DFT results

PBEsol on r2SCAN+rVV10 geometries run on unsupported 6-cation-layer ZrO₂ (001) slab cleaved from the monoclinic P21/c phase, dopants in the second cation layer: 2 In for Zr and 1 O vacancy in a bare 2×1 cell of 54 Å² (remark: the same calculation in r2SCAN+rVV10 missed its lab check; the doped film is only metastable with the dopants in the middle) finished: E_seg of In from mid-film, negative = favorable = -0.238 eV per In